{"formula": "MgHgTe2", "sg": "C2/c", "xc": "r2SCAN+rVV10", "energy spacing of the two uppermost valence bands [eV]": 0.00}
{"formula": "Pr3CBr5", "sg": "#2", "xc": "r2SCAN+rVV10 shifted to the HSE06 gap", "real part of the refractive index at 589 nm with the electric field 3° off the b axis": 1.74, "refractive index along a* (λ = 589 nm)": 2.75, "refractive index at 589 nm at 22° to the c axis": 3.51}
{"formula": "C7H4Ag2O6S", "sg": "#2", "xc": "r2SCAN+rVV10", "shear modulus [GPa]": 9.8, "elastic modulus (E) [GPa]": 27.0, "negative ratio of transverse to axial strain": 0.38, "density [g/cm3]": 3.30, "bulk modulus B [GPa]": 28.8, "universal anisotropy index A^U": 11}
{"formula": "Mn4La3Si4", "sg": "#217", "xc": "r²SCAN", "size of the Mn NMR quadrupolar coupling CQ [MHz]": 29.9, "frequency of the uppermost Mn NQR line [MHz]": 8.96, "electric field gradient (EFG) Vzz at silicon nuclei [×10²¹ V/m²]": -2.25, "asymmetry parameter of the electric field gradient at Si": 0.00}
{"formula": "Ru9W2V", "sg": "#123", "xc": "r²SCAN", "nearest-neighbour Ru–Ru distance [Å]": 2.67, "first-neighbor distance r(V–Ru) [Å]": 2.67, "first-neighbor distance r(W–Ru) [Å]": 2.70}
{"formula": "Ca2NiPt3Sb4", "sg": "P-4m2", "xc": "r²SCAN", "400–700 nm absorption cross section per volume of a sphere in water in the small-particle limit [μm²/μm³]": 23, "700–1350 nm absorption cross section per volume of a sphere in water in the small-particle limit [μm²/μm³]": 7.3}
{"formula": "Au2PdTe4", "sg": "#74", "xc": "r2SCAN+rVV10", "calculated energy gap including spin-orbit interaction [eV]": 0.00}
{"formula": "Sn3Ba2Sb", "sg": "#69", "xc": "r²SCAN", "bare conduction-electron plasma energy Ep [eV]": 3.57, "smallest eigenvalue of the unscreened plasma frequency tensor [eV]": 3.03, "lowest plasmon energy [eV]": 10.40, "solar absorptance of an opaque sample [%]": 49, "visible light transmittance of a 10 nm film [%]": 29, "bandwidth of hyperbolic dispersion [eV]": 0.00}
{"formula": "C14H10Cl2N2", "sg": "#14", "xc": "HSE", "calculated band gap [eV]": 3.05}
{"formula": "CuPdSrBa", "sg": "#160", "xc": "r2SCAN+rVV10", "shear modulus [GPa]": 9.2, "elastic modulus (E) [GPa]": 24.5, "negative ratio of transverse to axial strain": 0.33, "density [g/cm3]": 4.85, "bulk modulus B [GPa]": 21.9, "universal anisotropy index A^U": 3.1}
{"formula": "PtPd4Zr2", "sg": "#12", "xc": "r²SCAN", "plasma frequency ωp [eV]": 3.61, "Fermi velocity vF (rms) [×10⁵ m/s]": 4.97, "interconnect figure of merit ρλ [×10⁻¹⁶ Ω m²]": 20.3, "smallest intraband plasma frequency [eV]": 3.19, "ħω_p (max) [eV]": 3.88, "product of resistivity and electron mean free path along the most favourable axis [×10⁻¹⁶ Ω m²]": 18.0}
{"formula": "YZr3C2S2", "sg": "P3m1", "xc": "r²SCAN", "real part of the dielectric function at 633 nm": 3.8, "ε2 at 633 nm": 8.2}
{"formula": "Sn2InPt3Ce3", "sg": "#38", "xc": "r²SCAN", "net magnetization [Bohr magnetons per atom]": 0.00}
{"formula": "K2NaCeCl6", "sg": "P21/c", "xc": "r2SCAN+U", "average K Bader charge [e]": 0.88, "average Na Bader charge [e]": 0.89, "average Ce Bader charge [e]": 2.09, "average Cl Bader charge [e]": -0.79}
{"formula": "GdCs3P2S8", "sg": "#4", "xc": "r2SCAN+rVV10", "S 3p orbital occupancy per atom": 4.7, "occupied S 3p band center relative to the valence band maximum [eV]": -2.18}
{"formula": "PaNaBr6", "sg": "#12", "xc": "HSE", "calculated band gap [eV]": 3.43}
{"formula": "LaCaSi2", "sg": "#26", "xc": "r²SCAN", "Ca-3d N(EF) per eV per Ca atom": 0.46, "La-5d N(EF) per eV per La atom": 1.01, "La-4f N(EF) per eV per La atom": 0.086, "Si-3p N(EF) per eV per Si atom": 0.24}
{"formula": "Cs2NaBAs2", "sg": "C2/m", "xc": "r2SCAN+rVV10", "energy spacing of the two uppermost valence bands [eV]": 0.04}
{"formula": "Sc2Cl3", "sg": "C2/m", "xc": "r2SCAN+rVV10 shifted to the HSE06 gap", "refractive index n (λ → ∞)": 2.63, "electronic part of the relative permittivity (εel)": 6.92, "refractive index at 589 nm": 1.70, "birefringence in the long-wavelength limit": 0.109, "optical birefringence at 589 nm": 0.408, "direct absorption onset at α = 1 μm⁻¹ [eV]": 1.26}
{"formula": "VPbKBr6", "sg": "#163", "xc": "HSE", "calculated direct band gap [eV]": 2.25, "calculated energy gap including spin-orbit interaction [eV]": 2.16}
{"formula": "Pt6La2SiSb", "sg": "#59", "case": "121Sb nuclear gamma resonance (NGR) spectrum", "xc": "r²SCAN", "δIS (Sb, rel. to InSb) [mm/s]": 1.99, "Mössbauer quadrupole coupling of antimony [mm/s]": 5.62, "electric field gradient (EFG) Vzz at antimony nuclei [×10²¹ V/m²]": -12.8, "asymmetry parameter of the electric field gradient at Sb": 0.75}
{"formula": "Ga5PdY", "sg": "#123", "xc": "r²SCAN", "electric field gradient (EFG) Vzz at yttrium nuclei [×10²¹ V/m²]": -1.53, "asymmetry parameter of the electric field gradient at Y": 0.00, "electric field gradient (EFG) Vzz at palladium nuclei [×10²¹ V/m²]": -0.90, "asymmetry parameter of the electric field gradient at Pd": 0.00, "size of the Pd NMR quadrupolar coupling CQ [MHz]": 14.4, "frequency of the uppermost Pd NQR line [MHz]": 4.33}
{"formula": "YLaTe2", "sg": "#166", "xc": "r2SCAN+rVV10", "N(EF) with SOC [per eV per atom]": 0.60}
{"formula": "Zn4Au9", "sg": "#87", "xc": "r²SCAN", "ΔHf [eV/atom]": -0.16}